{"compound": "a-Si3N4 surface bearing 4.3 NH2 groups and 4.3 NH groups per nm²", "system": "reaction Mo(CO)6 → MoC6O6(NH2)* (in which the surface's Si-N bond parts, with what it took from the surface in brackets) at a full inhibitor layer of acetic acid (bound by AcOH + NH2* → C2H3O2* + NH3; 4.3 per nm²), in-plane cell area 1.16 nm²", "method": "HSE06-D3(BJ)//r2SCAN+rVV10", "remark": "not checked against measurements; its edge-sharing tetrahedra may be unusually reactive; one patch of a glass that a learned potential made; the slab has a lower form", "transition-state level, with the zero of energy at the separated reactants [eV]": 1.05, "activation barrier from the adsorbed state [eV]": 1.69, "ΔE‡ shift of the TS level by the inhibitor (inhibited − uninhibited, best site on each) [eV]": 0.17, "reaction energy from the separated reactants to the adsorbed products [eV]": -0.57}
{"compound": "reaction Ru(EtCp)2* → Ru(EtCp)* + (EtCp)* on Ru(0001) precovered with 10.1 H per nm²", "system": "slab cell with a surface area of 1.59 nm²", "method": "harmonic transition-state theory on optB88-vdW//rev-vdW-DF2", "remark": "the same calculation in rev-vdW-DF2 missed its lab check on clean surfaces' barriers; the search may have missed a lower arrangement of the layer; DFT didn't follow the whole path; may be too fast, as any rise to the separated fragments isn't counted", "lg(k_fwd/s⁻¹) at 200 °C": -2.2, "lg(k_fwd/s⁻¹) at 300 °C": 0.5, "lg(k_fwd/s⁻¹) at 400 °C": 2.4}
{"compound": "reaction Mo(PhEt)* + O* → Mo* + cyclo[C(CH2CH3)CHCH(O)CHCHCH]* on Mo(111)", "system": "PhEt: ethylbenzene", "method": "optB88-vdW//rev-vdW-DF2", "remark": "the same calculation in rev-vdW-DF2 missed its lab check; the saddle is only one stage's, and another may be higher; DFT didn't follow the whole path; an earlier saddle may be higher", "activation barrier with respect to the separately adsorbed reactants [eV]": 2.40}
{"compound": "NaPt3B", "space_group": "P6/mmm", "system": "geometry optimized at the r²SCAN level", "method": "HSE06 + Boltzmann transport with a constant relaxation time", "remark": "the same calculation in r2SCAN missed its lab check on Hall coefficients for a constant mean free path; a component's sign depends on the scattering that is assumed", "initial slope dρ_H/dB of the ordinary Hall resistivity for B ∥ a at 295 K (negative if electron-like) [×10⁻¹⁰ m³/C]": -1.21, "initial slope dρ_H/dB of the ordinary Hall resistivity at 295 K for B ∥ c (negative if electron-like) [×10⁻¹⁰ m³/C]": -1.74, "ordinary ⟨RH⟩ (295 K, B → 0, orientation average) [×10⁻¹⁰ m³/C]": -1.38}
{"compound": "W adatom on freestanding pristine 1H-MoS2 monolayer, biaxially stretched by 4%", "method": "RPBE on r2SCAN+rVV10 geometries", "remark": "not checked against measurements", "penetration barrier through the sheet from the landing site [eV]": 1.64}
{"compound": "(001)-oriented polar orthorhombic Hf0.5Zr0.5O2 (space group Pca2_1) between short-circuited zirconium-terminated ZrN(111) electrodes", "system": "single-domain ordered-alloy slab with 8 cation planes, rock-salt-structured ZrN strained to match it, abrupt contacts, P = 0 for cubic fluorite", "method": "r2SCAN+rVV10", "remark": "not checked against measurements; the electrode is strained by up to 6.7%; a band edge is near the Fermi level in r2SCAN+rVV10, so carriers may spill into the film", "fraction of the bulk out-of-plane polarization retained at the center of the film [%]": 85}
{"compound": "Hf(HI)(NH)I2/HfN(100) with mixed Hf/N termination", "method": "r2SCAN+rVV10//rev-vdW-DF2", "remark": "the same calculation in rev-vdW-DF2 missed its lab check; the program warned about an electronic state", "E_f (vs. Hf(s), HI(g), NH3(g), H2(g)) [eV]": -7.59}
{"compound": "silicon carbide (SiC)", "space_group": "F-43m", "system": "perfect dislocation with an angle of 60° between Burgers vector and line direction, Burgers vector 1/2⟨110⟩, line along ⟨110⟩, glide plane (111), core structure: Si core: glide set, with a 5/7 ring and its core atoms paired along the line; C core: glide set, with a 5/7 ring and a single period, dipole array with cores 15 Å apart", "method": "dielectric-dependent r2SCAN hybrid on r2SCAN geometries", "remark": "the same calculation in HSE06 missed its lab check", "E_HOMO − E_VBM(bulk) over both dislocation cores, with bulk Eg = 2.6 eV [eV]": 1.05, "lowest empty electronic level of the two cores, referenced to the bulk Ev (Eg,bulk = 2.6 eV) [eV]": 2.45}
{"compound": "BaCeO3 crystallized in a perovskite lattice", "system": "stress-free Pnma crystal, a ≤ b ≤ c along the pseudocubic cell edges", "method": "DFT-PBEsol", "remark": "the same calculation in PBEsol on the r2SCAN+rVV10 structure missed its lab check", "ε∞,aa": 5.41, "bb component of the electronic dielectric tensor": 5.47, "cc component of the high-frequency dielectric tensor ε∞": 5.47}
{"compound": "splitting of GeF3-OSiH3 (model cluster for the oxide of SiGe) at its Ge–O bond with OH⁻ as the etchant in aqueous medium", "system": "1 M etchant, 3 more waters treated explicitly, associative channel", "method": "r2SCAN-D4/SMD//B3LYP-D4", "remark": "this method missed its lab check", "G(reactant complex) − G(separated reactants) at 25 °C [kJ/mol]": 35.6, "Gibbs free energy of the first intermediate (adduct) relative to the separated reactants at 25 °C [kJ/mol]": -121.9, "G_rel(TS2) at 25 °C (Ge–O bond making, isolated reactants = 0) [kJ/mol]": -107.8, "ΔG(IM2) relative to isolated reactants (adduct, T = 25 °C) [kJ/mol]": -127.3, "ΔG‡ of TS3 (step with 2 H transfers) with respect to the separated reactants at 25 °C [kJ/mol]": -104.3, "Int3 adduct free energy vs. free reactants (25 °C) [kJ/mol]": -109.7}
{"compound": "the gas-phase reaction Ir(hfac)(cod) → Ir(hfac) + cod", "system": "cod: 1,5-cyclooctadiene, hfac: hexafluoroacetylacetonato", "method": "a collision-limit estimate on ωB97M(2)//PBE0-D3(BJ)", "remark": "not checked against measurements", "upper bound on log10(k∞/s⁻¹) at 200 °C": -36.1, "upper bound on log10(k∞/s⁻¹) at 300 °C": -26.1, "upper bound on log10(k∞/s⁻¹) at 400 °C": -19.1}
{"compound": "B31 nickel monosilicide", "system": "Ni on the Si site", "method": "DFT-r2SCAN", "remark": "not checked against measurements", "V_rel [Å^3]": -1.0, "dE_f/dε for biaxial strain in the (001) plane, tension positive [meV/%]": 103, "dE_f/dε (uniaxial stress ∥ [100], tensile ε > 0) [meV/%]": -9}